Within transition-state theory on rev-vdW-DF2//r²SCAN+rVV10, the reaction O-Mo(NtBu)2(NMe2)* → O-MoH(NtBu)2* + MeN=CH2 (β-hydride elimination; following O-H* + Mo(NtBu)2(NMe2)2 → O-Mo(NtBu)2(NMe2)* + HNMe2; the grafted Mo is bonded to one O of the surface) on low-cristobalite SiO₂(101) with 4.9 single silanol groups per square nanometre (1.63 nm² cell) (remark: not checked against measurements; the products lie above the transition state) is found to have a log10 k (k in s⁻¹) at 100 °C of -14.8, a log10 k (k in s⁻¹) at 200 °C of -9.0, a log10 k (k in s⁻¹) at 300 °C of -5.2 and a log10 k (k in s⁻¹) at 400 °C of -2.5.
Within transition-state theory on HSE06-D3(BJ)//r²SCAN+rVV10, the reaction H* + H* → H2(g) (recombinative desorption) at the two atoms of one dimer (Ge-H and Ge-H) on otherwise clean Si₀.₅Ge₀.₅(001)-(2×1) coherently strained to Si (−2.0% strain) (2.36 nm² cell) (remark: r2SCAN+rVV10 missed its lab check on barriers; a higher saddle may lie on the way; one random arrangement of the alloy; other bonds change too; the surface rearranged as it relaxed) is found to have a log10 k (k in s⁻¹) at 400 °C of -0.8, a log10 k (k in s⁻¹) at 600 °C of 2.6, a log10 k (k in s⁻¹) at 800 °C of 4.7 and a log10 k (k in s⁻¹) at 1000 °C of 6.1.
The reaction Cl* + H* → HCl(g) (recombinative desorption) at two bonded surface atoms (Si-Cl and Si-H) on otherwise H-covered Si(110) (1.25 nm² cell) was studied in transition-state theory on RPBE//r²SCAN+rVV10 (remark: r2SCAN+rVV10 missed its lab check on barriers; the products lie above the transition state), where its log10 k (k in s⁻¹) at 400 °C equals -5.1, its log10 k (k in s⁻¹) at 600 °C equals -0.7, its log10 k (k in s⁻¹) at 800 °C equals 2.0 and its log10 k (k in s⁻¹) at 1000 °C equals 3.9.
The etch step (*N)2(*NH)Sn(NH2) + HF(g) + H2O(g) → (*N)2(*NH)SnF + H2O(g) + NH3(g) (HF replacing NH2, with H2O as the proton's relay; Sn in place of the reacting Si atom) on β-Si₃N₄(0001) surface with 6.0 NH₂ groups and 6.0 NH groups per nm² (1.50 nm² cell) was studied in transition-state theory on RPBE//r²SCAN+rVV10 (remark: r2SCAN+rVV10 missed its lab check on barriers; the products lie above the transition state), where its log10 of the rate constant of crossing the barrier in s⁻¹ (from an intermediate, 25 °C) equals 6.5, its log10 of the rate constant of crossing the barrier in s⁻¹ (from an intermediate, 250 °C) equals 9.1 and its log10 of the rate constant of crossing the barrier in s⁻¹ (from an intermediate, 600 °C) equals 10.5.
Within transition-state theory on ωB97M-V//r²SCAN+rVV10, the ligand transfer F* + Hacac → acac* + HF, which hands acac to a top Zn atom (originally bonded to 4 F and 1 O) on fluorinated ZnO(10-10) in the wurtzite structure, 11.9×10¹⁴ F/cm² (1.34 nm² cell) (remark: r2SCAN+rVV10 missed its lab check on barriers; a higher saddle may lie on the way; the products lie above the transition state; the surface is metastable, as it has a lower form) is found to have a log10 of the rate coefficient in s⁻¹ for crossing the activation barrier from the adsorbed state, 150 °C of 6.1, a log10 of the rate coefficient in s⁻¹ for crossing the activation barrier from the adsorbed state, 250 °C of 7.2 and a log10 of the rate coefficient in s⁻¹ for crossing the activation barrier from the adsorbed state, 350 °C of 8.0.
Within transition-state theory on HSE06-D3(BJ)//r²SCAN+rVV10, the reaction SiH3CH3(g) → SiH2CH3* + H* (dissociative adsorption) at the two atoms of one dimer (bare Si and bare Si) on bare Si(001)-2×1 surface with one C atom occupying the closest equivalent top-layer position that has no bond to the site (2.36 nm² cell) (remark: r2SCAN+rVV10 missed its lab check on barriers) is found to have a lg(k/s⁻¹), adsorbed state → TS, at 800 °C of 11.0 and a lg(k/s⁻¹), adsorbed state → TS, at 1000 °C of 11.2.
The etch step *Ga + *OH + HF(g) + H2O(g) → *Ga-F + H2O(g) + H2O(g) (HF turning OH into H2O, with H2O as the proton's relay) on GaAs(110), with one OH on each top Ga and one H on each top As (1.35 nm² cell) was studied in transition-state theory on ωB97M-V//r²SCAN+rVV10 (remark: not checked against measurements; the products lie above the transition state; the surface is metastable, as it has a lower form), where its log10 of the rate coefficient in s⁻¹ for crossing the activation barrier from the adsorbed state, 25 °C equals 9.7, its log10 of the rate coefficient in s⁻¹ for crossing the activation barrier from the adsorbed state, 250 °C equals 10.7 and its log10 of the rate coefficient in s⁻¹ for crossing the activation barrier from the adsorbed state, 600 °C equals 11.2.
The reaction GeH3* + H* → GeH2* + H2(g) (elimination from an adsorbed fragment; the group's H leaves with the other site's H) at the two atoms of one dimer (Ge-GeH3 and Ge-H) on otherwise H-covered Ge(001)-2×1 (2.56 nm² cell) was studied in transition-state theory on rev-vdW-DF2//r²SCAN+rVV10 (remark: not checked against measurements; a lower path may exist; may be too high, as the path was followed without spin), where its log10 k (k in s⁻¹) at 300 °C equals -0.2, its log10 k (k in s⁻¹) at 400 °C equals 1.9 and its log10 k (k in s⁻¹) at 500 °C equals 3.6.
The reaction Sn (second layer) + Si (top layer) → Sn (top layer) + Si (second layer) (direct exchange between the top two layers; the two bonded atoms swap places directly, with no adatom or vacancy to help) on H-terminated Si(001)-(2×1) under +1.5% in-plane strain (2.44 nm² cell) was studied in transition-state theory on HSE06-D3(BJ)//r²SCAN+rVV10 (remark: not checked against measurements), where its log10 k (k in s⁻¹) at 400 °C equals -7.4, its log10 k (k in s⁻¹) at 600 °C equals -2.4, its log10 k (k in s⁻¹) at 800 °C equals 0.8 and its log10 k (k in s⁻¹) at 1000 °C equals 2.9.